First-principles data

DFT-LDA predicts that beta-quartz silicon dioxide has an energy relative to the C2221 structure of -4.98 meV/atom.